When a sheet of Ga2TeSe in P3m1 (3 layers) is calculated with DFT-LDA (remark: doubtful), the electron affinity is 5.11 eV.

We ran HSE06 hybrid DFT on Al2AsSb(11-20) in R3m, No. 160 (6.3 Å slab) and found that its electron affinity is 4.82 eV.